DFT results

When an O atom (bonded to 1 In and 2 Zn; 3.20 Å from the defect) at interstitial H (charge +1; as a hydroxyl; nearest metals In at 2.6 Å, In at 2.7 Å, In at 2.8 Å, Ga at 2.8 Å and In at 3.0 Å) in amorphous 3:1:1 indium-gallium-zinc oxide is calculated with LAK on r2SCAN geometries (remark: such values missed their lab check; a learned potential made the glass; the sign means little, as η is near 1), the ¹⁷O quadrupole coupling constant (C_Q) is 4.13 MHz. We ran PBEsol on HSE06 geometries on Mg on Si's site next to N on O's site in alpha-quartz SiO2 (space group P3221) (charge -1, spin 1, about C1 symmetry) and found that its total spin population on the Mg atoms is 0.00 electrons, its total spin population on the N atoms is 1.69 electrons, its total spin population on the O atoms is 0.27 electrons and its total spin population on the Si atoms is 0.03 electrons. We ran transition-state theory on optB88-vdW//r2SCAN+rVV10 on the reaction MoCl5 → MoCl4* + Cl* at a full inhibitor layer of trichloro(propyl)silane (bound by Si(nPr)Cl3 → SiC3H7* + 3 Cl*; 1.3 per nm²) on W(110) (clean surface) (in-plane cell area 1.48 nm², pressure of the gas 10 Pa) (remark: not checked against measurements; from a constrained structure, not a true saddle; other bonds change too; the inhibitors move aside, over an unknown barrier; with estimated vibrations) and found that its log10(r_net / s⁻¹) per site at 250 °C, competing reactions neglected is 4.1, its log10(r_net / s⁻¹) per site at 400 °C, competing reactions neglected is 4.1 and its log10(r_net / s⁻¹) per site at 550 °C, competing reactions neglected is 4.0. When the gas-phase ion-pair formation e⁻ + ZrCl3(NEtMe) → ZrCl2(NEtMe)⁺ (rearranged) + Cl⁻ + e⁻ is calculated with B2GP-PLYP-D3(BJ)//ωB97X-D3(BJ) (remark: not checked against measurements), the Eth (thermochemical, 0 K) is 8.09 eV. When a single In atom adsorbed on Si(111) with a monolayer of H (one atop each top-layer Si atom) is calculated with rev-vdW-DF2 (remark: the same calculation in r2SCAN+rVV10 missed its lab check on barriers; a lower site between the capping atoms may have been missed), the activation energy for adatom hopping along the easiest direction is 0.077 eV. We ran r2SCAN+rVV10//rev-vdW-DF2 on CH2C(CH2)CH2O adsorbed on the Ru(10-15) surface (remark: the same calculation in rev-vdW-DF2 missed its lab check) and found that its ΔEf (vs. CH4(g), H2O(g), H2(g)) is 2.52 eV. When a surface Sr atom (bonded to 8 O; 0.2 Å below the surface's top heavy atom; one of 8 alike) of bare tetragonal SrTiO3(001), SrO-ended is calculated with r2SCAN on r2SCAN+rVV10 geometries (remark: the real surface's full reconstruction is left out), the ground-state Bader charge of Sr is 1.61 e and the Bader charge of Sr with the core hole (hole charge included) is 2.19 e. When gaseous GaMe2(NCO)⁺ (doublet, cation of: (isocyanato)dimethylgallium) is calculated with ωB97X-D3(BJ), the Ga Hirshfeld charge is 0.76 e, the least positive Hirshfeld group charge among the methyl ligands is 0.09 e, the max. Hirshfeld charge on one Me ligand is 0.28 e, the Hirshfeld charge on the isocyanato ligand is -0.12 e, the Hirshfeld spin on Ga is 0.12 and the minimum Hirshfeld spin population on a single methyl ligand is 0.12. When D019 Rh3Mo is calculated with r2SCAN+SOC + Boltzmann transport (remark: the same calculation in r2SCAN missed its lab check), the a-axis phonon-limited resistivity at 673 K is 47.5 μΩ-cm, the electrical resistivity due to phonon scattering at 673 K, current along c is 46.4 μΩ-cm and the phonon-limited electrical resistivity at 673 K, averaged over directions is 47.1 μΩ-cm. When the loss of one O atom from adsorbed CF2O to the Mo(110) surface, leaving CF2* and O* is calculated with RPBE//rev-vdW-DF2 (remark: not checked against measurements), the ΔrE for separately adsorbed species is -0.95 eV. When an interstitial aluminum atom in zinc-blende GaAs (best-case growth conditions for incorporation, μ_Al = -0.34 eV with the elemental standard state as zero) is calculated with r2SCAN with HSE06 band edges + a hydrogenic model with r2SCAN's band mass (remark: a lower state may be missing; not checked against measurements), the formation energy E_f of the defect with charge 0 for a Fermi level at the top of the valence band is 3.30 eV. We ran ωB97M(2)//PBE0-D3(BJ) on the gas-phase reaction BMe2(CH2SiMe3) → BMe2 + CH2SiMe3 (remark: not checked against measurements) and found that its bond-breaking enthalpy at 298 K is 446.1 kJ/mol. When an O atom (neighbours Ga at 1.87 Å (which has 4 O), Ga at 1.93 Å (5 O), In at 2.09 Å (5 O); 2.91 Å from the defect) at an O vacancy holding one H (charge +1; as H on metal; the missing O was bonded to 2 In and 1 Ga; nearest metals Ga at 1.8 Å, In at 2.2 Å, In at 3.0 Å, Ga at 3.7 Å and Ga at 3.7 Å) in amorphous-phase InGaZnO4 is calculated with LAK on r2SCAN geometries (remark: such values missed their lab check; a learned potential made the glass), the ¹⁷O quadrupole coupling constant (C_Q) is 4.18 MHz and the quadrupolar asymmetry parameter ηQ is 0.22. We ran r2SCAN ΔSCF on an In atom (neighbours O at 2.09, 2.13, 2.14, 2.16, 2.28 and 2.60 Å; nearest metal In at 3.23 Å) in amorphous In2O3 (defect-free, quenched sample 4) (remark: not checked against measurements; a learned potential made the glass) and found that its In 3d chemical shift in binding energy, referenced to the average of all In sites in the defect-free film is 0.13 eV. When a hydrogen-on-carbon substitution in 4H-SiC (4H structure, H off-center at the quasicubic C site, 1×10²⁰ defects per cm³ in the +1 charge state, ignoring scattering by free carriers, averaged over crystal directions) is calculated with r2SCAN + T-matrix and Boltzmann transport (remark: this method missed its lab check on dopants that give free carriers; the defect's scattering is probably a little low), the phonon thermal conductivity at 300 K with defect-induced force-constant changes but no mass difference is 117 W m-1 K-1. When SiH3N(CH3)2 surface species on a Mo5Si3(110) slab with silicon termination is calculated with rev-vdW-DF2 (remark: some starts fell apart, so it may be short-lived), the d(Si_ads–Mo_surf), shortest is 2.52 Å, the d(H_ads–Mo_surf), shortest is 1.77 Å, the maximum C–N bond distance in the adsorbate is 1.46 Å, the nitrogen–silicon bond length in the adsorbate is 1.73 Å and the maximum Si–H bond distance in the adsorbate is 1.77 Å. We ran transition-state theory on HSE06-D3(BJ)//r2SCAN+rVV10 on the reaction C3H9OSi* + H* → C3H10OSi at a full inhibitor layer of (dimethylamino)trimethylsilane (bound by SiMe3(NMe2) + H* → SiC3H9* + C2H7N; 2.8 per nm²) on Cu2O(100) with 5.6 bridging OH per nm² (a model of copper's native oxide) (1.43 nm² cell) (remark: r2SCAN+rVV10 missed its lab check on layers' densities and losses; a lower path may exist; an unconfirmed saddle; with estimated vibrations) and found that its log10(r_net / s⁻¹) per site at 150 °C, competing reactions neglected is -24.9, its log10(r_net / s⁻¹) per site at 250 °C, competing reactions neglected is -16.5, its log10(r_net / s⁻¹) per site at 350 °C, competing reactions neglected is -10.8 and its log10(r_net / s⁻¹) per site at 450 °C, competing reactions neglected is -6.7. When the reactant complex of the gas-phase abstraction Cu(acac)2 + H → Cu(CH3C(O)CHC(CH2)O)(acac) + H2 (triplet; acac: acetylacetonate) is calculated with ωB97X-D3(BJ), the carbon–hydrogen distance for the bond that the reaction cleaves is 1.10 Å, the MBO(C–H) for the bond broken during the reaction is 0.95, the interatomic distance for the H-H bond made in the reaction is 3.52 Å and the bond order (Mayer) of the H-H bond created by the reaction is 0.00. When the reaction [C5H9O2]* + Ru(tmm)(CO)3 → [C5H9O2]Ru(tmm)(CO)2* + CO (Ru(tmm)(CO)3 = tricarbonyl(trimethylenemethane)ruthenium) at a full inhibitor layer of pivalic acid (bound by tBuCOOH + NH2* → C5H9O2* + NH3; 3.4 per nm²), less one molecule per cell, on amorphous Si3N4 with 4.3 NH2 and 4.3 NH per nm² (1.16 nm² cell) is calculated with optB88-vdW//r2SCAN+rVV10 (remark: not checked against measurements; its edge-sharing tetrahedra may be unusually reactive; one patch of a glass that a learned potential made; the slab has a lower form), the transition-state energy relative to the separated reactants is 0.86 eV, the reaction barrier from the adsorbed state is 1.83 eV, the energy of the adsorbed products relative to the separated reactants is 0.65 eV and the reaction energy to the fully separated products, referenced to the separated reactants is 0.67 eV. We ran hybrid DFT (HSE06) on an O vacancy with added 2 F near the interface of amorphous HfO2 on amorphous In3GaZn2O8 (0.5 Å into the amorphous In3GaZn2O8 from interface 1) (remark: one site in one model; a lower structure may be missing; not checked against measurements) and found that its energy released on binding 2 free F atoms, for EF = E_VBM of amorphous In3GaZn2O8 is 6.01 eV and its energy required to remove 2 F as free atoms, with EF at the mid-gap of amorphous In3GaZn2O8 is 8.27 eV. In experiments on Be2Cu (Fd-3m), a = 5.95 Å (Cu2Mg type (C15)). We ran DFT (r2SCAN) on cubic Laves phase Be2Cu and found that its a-axis lattice constant is 5.961 Å. When cyclic CH2CH2CH2CH2CH2CH2 adsorbed on the Si-terminated (10-11) surface of hexagonal MoSi2 is calculated with optB88-vdW//rev-vdW-DF2 (remark: the same calculation in rev-vdW-DF2 missed its lab check on binding energies), the harmonic ΔG_ads at 200 °C, 10 Pa is 0.51 eV, the harmonic ΔG_ads at 300 °C, 10 Pa is 0.73 eV and the harmonic ΔG_ads at 400 °C, 10 Pa is 0.95 eV. When gaseous Ge(OH)⁻ (triplet, anion of: hydroxogermanium) is calculated with r2SCAN-D4//ωB97X-D3(BJ) (remark: the singlet is spin-contaminated, so the true gap is probably about twice this), the singlet–triplet electronic energy gap (ES − ET) is 0.17 eV. When an intermediate of the gas-phase reaction SiCl(CH3)3 + Si(CH3)(OSiH3)3 → Si(CH3)4 + SiCl(OSiH3)3 (singlet, whose only reacting bonds are the old Si-C and the new Si-C; second reactant: a molecular model of a methyl; surface modeled: a low-k organosilicate) is calculated with r2SCAN-D4//ωB97X-D3(BJ) (remark: not checked against measurements), the enthalpy at 298 K with respect to the infinitely separated reactants is 179.4 kJ/mol. We ran HSE06-D3(BJ)//r2SCAN+rVV10 on the reaction Zr* + 4 F* + Al(CH3)3(g) → Zr vacancy + ZrF3(CH3)(g) + AlF(CH3)2(g) at a top Zr atom (originally bonded to 6 F) on β-ZrF4 (100) surface (1.54 nm^2 surface supercell) (remark: r2SCAN+rVV10 missed its lab check on which materials etch) and found that its overall reaction energy, normalised to the number of atoms removed is 3.32 eV. When one Nb atom on freestanding single-layer h-BN with an isolated N monovacancy (adsorbed state reached from the upper face, periodic substrate layer of 71 atoms) is calculated with HSE06+rVV10 on r2SCAN+rVV10 geometries, the highest occupied level relative to vacuum on the atom side is -4.21 eV and the LUMO energy relative to the vacuum level on the atom's side is -2.57 eV. When a chlorine-on-oxygen substitution in polar orthorhombic ZrO2 (Wyckoff 4a site, coordinated by 3 Zr and 1 O, mean neighbour distance 2.23 Å) is calculated with r2SCAN with HSE06 band edges (remark: a further charge may be stable; this method missed its lab check), the most positive thermodynamically stable charge state is 1 e and the lowest stable charge state is -1 e. When the gas-phase dissociative ionization e⁻ + V(SH)4 → V(SH)3⁺ + SH + 2 e⁻ is calculated with PBE0-D3(BJ)//ωB97X-D3(BJ) (remark: not checked against measurements), the Eth (thermochemical, 0 K) is 10.83 eV. When an interstitial rhodium atom in alpha-Al2O3 (space group R-3c) (net spin moment: 1 μB for charge +2, 2 μB for charge +1) is calculated with DFT (r2SCAN) (remark: such values missed their lab check), the 0 K emission peak width (FWHM) for capture of a CBM electron by the +2 charge state is 0.85 eV. We ran r2SCAN+rVV10 on an Cs adatom on free-standing bicrystalline graphene with a pentagon-heptagon tilt boundary, θ = 21.8° (remark: not checked against measurements; assumes that the spin changes freely) and found that its ΔE‡ for passage through the sheet, relative to the landing site is 16.08 eV. When rutile TiO2 codoped with 1 Al_Ti and 1 Ta_Ti per 8 f.u. ((001) film, biaxial strain ε = -2%, minimum-energy configuration among those sampled, Cm space group) is calculated with r2SCAN+rVV10 (remark: not checked against measurements), the avg. bond distance for Ti is 1.939 Å, the shortest bond distance involving titanium is 1.858 Å, the CN_eff(Ti) is 5.9, the maximum titanium offset with respect to its site in the ideal structure is 0.14 Å, the avg. bond distance for Al is 1.902 Å and the shortest bond distance involving aluminum is 1.885 Å. When SiCl2OCH(CH2N(CH3)2)(CH3) on NiSi(111) with mixed Ni–Si termination is calculated with rev-vdW-DF2, the silicon–chlorine bond length in the adsorbate is 2.11 Å.